Computed values

| Compound | Symmetry | Theory | Result |
|---|---|---|---|
| rhombohedral Cu2Ge2Mg2Sr | R-3m, no. 166 | r²SCAN | unscreened plasma energy of free electrons 3.71 eV; least unscreened plasma energy over polarisations 2.82 eV; lowest plasmon 1.01 eV; width of clear window above plasmon 0.00 eV; sunlight absorbed by an opaque piece 56 %; daylight through a 10 nm film 28 % |
| orthorhombic TiW | Pmmn, no. 59 | r²SCAN | unscreened plasma energy of free electrons 4.04 eV; least unscreened plasma energy over polarisations 3.08 eV; lowest plasmon 10.26 eV; plasmonic quality −ε1/ε2 at 633 nm 0.00; sunlight absorbed by an opaque piece 38 %; daylight through a 10 nm film 23 % |
| orthorhombic Al10Ru2Yb | Cmcm, no. 63 | r²SCAN | unscreened plasma energy of free electrons 2.28 eV; least unscreened plasma energy over polarisations 2.00 eV; lowest plasmon 17.31 eV; sunlight absorbed by an opaque piece 44 %; daylight through a 10 nm film 14 %; width of hyperbolic range 0.00 eV |
| rhombohedral AlRu4ScZr2 | R-3m, no. 166 | r²SCAN | unscreened plasma energy of free electrons 4.18 eV; least unscreened plasma energy over polarisations 4.10 eV; lowest plasmon 13.72 eV; sunlight absorbed by an opaque piece 46 %; daylight through a 10 nm film 24 %; width of hyperbolic range 0.00 eV |
| tetragonal As4Ca2NbNi3 | P-4m2, no. 115 | r²SCAN | unscreened plasma energy of free electrons 3.09 eV; least unscreened plasma energy over polarisations 1.62 eV; lowest plasmon 17.60 eV; sunlight absorbed by an opaque piece 50 %; daylight through a 10 nm film 31 %; width of hyperbolic range 0.03 eV |
| monoclinic Ca2Ga2Pt | C2/m, no. 12 | r²SCAN | unscreened plasma energy of free electrons 3.28 eV; least unscreened plasma energy over polarisations 1.99 eV; lowest plasmon 12.38 eV; plasmonic quality −ε1/ε2 at 633 nm 0.18; sunlight absorbed by an opaque piece 41 %; daylight through a 10 nm film 33 % |
| RhPd2Sn4 | R-3m | r²SCAN | unscreened plasma energy of free electrons 6.22 eV; least unscreened plasma energy over polarisations 4.53 eV; lowest plasmon 14.38 eV; plasmonic quality −ε1/ε2 at 633 nm 0.06; sunlight absorbed by an opaque piece 36 %; daylight through a 10 nm film 23 % |
| orthorhombic Mg6NiPd5 | Cmmm, no. 65 | r²SCAN | unscreened plasma energy of free electrons 6.47 eV; least unscreened plasma energy over polarisations 5.79 eV; lowest plasmon 12.76 eV; plasmonic quality −ε1/ε2 at 633 nm 0.84; sunlight absorbed by an opaque piece 28 %; daylight through a 10 nm film 36 % |
| rhombohedral In6Sn | R-3, no. 148 | r²SCAN | unscreened plasma energy of free electrons 8.65 eV; least unscreened plasma energy over polarisations 8.10 eV; lowest plasmon 11.44 eV; plasmonic quality −ε1/ε2 at 633 nm 1.7; sunlight absorbed by an opaque piece 13 %; daylight through a 10 nm film 13 % |
| trigonal LaSc2 | P-3m1, no. 164 | r²SCAN | unscreened plasma energy of free electrons 2.67 eV; least unscreened plasma energy over polarisations 1.95 eV; lowest plasmon 11.63 eV; plasmonic quality −ε1/ε2 at 633 nm 0.50; sunlight absorbed by an opaque piece 34 %; daylight through a 10 nm film 23 % |
| tetragonal HfPt7Si2 | I4/mmm, no. 139 | r²SCAN | unscreened plasma energy of free electrons 4.51 eV; least unscreened plasma energy over polarisations 3.98 eV; lowest plasmon 17.95 eV; sunlight absorbed by an opaque piece 45 %; daylight through a 10 nm film 15 %; width of hyperbolic range 0.00 eV |
| monoclinic Ag8AlZn2 | C2/m, no. 12 | r²SCAN | unscreened plasma energy of free electrons 7.92 eV; least unscreened plasma energy over polarisations 7.34 eV; plasmonic quality −ε1/ε2 at 633 nm 3.9; sunlight absorbed by an opaque piece 16 %; daylight through a 10 nm film 46 %; width of hyperbolic range 0.00 eV |
| Y8NiSe3S4 | R-3m | r²SCAN | unscreened plasma energy of free electrons 2.75 eV; least unscreened plasma energy over polarisations 2.57 eV; lowest plasmon 16.99 eV; plasmonic quality −ε1/ε2 at 633 nm 0.34; sunlight absorbed by an opaque piece 51 %; daylight through a 10 nm film 61 % |
| orthorhombic GeRh3Sc4 | Pmmm, no. 47 | r²SCAN | unscreened plasma energy of free electrons 4.16 eV; least unscreened plasma energy over polarisations 3.75 eV; lowest plasmon 13.50 eV; plasmonic quality −ε1/ε2 at 633 nm 0.39; sunlight absorbed by an opaque piece 42 %; daylight through a 10 nm film 43 % |
| hexagonal Al3Ba5Ga2Ge | P-6m2, no. 187 | r²SCAN | unscreened plasma energy of free electrons 2.05 eV; least unscreened plasma energy over polarisations 1.46 eV; lowest plasmon 9.93 eV; sunlight absorbed by an opaque piece 49 %; daylight through a 10 nm film 26 %; width of hyperbolic range 0.00 eV |
| CaRuRhC2 | I-4m2 | r²SCAN | unscreened plasma energy of free electrons 3.83 eV; least unscreened plasma energy over polarisations 3.40 eV; lowest plasmon 12.76 eV; sunlight absorbed by an opaque piece 58 %; daylight through a 10 nm film 35 %; width of hyperbolic range 0.00 eV |